Calculated properties

Crystal; Symmetry; Method; Electron-phonon coupling constant λ (r2SCAN)
Ba₂TaO₄; I4/mmm; linear response in r2SCAN; 0.37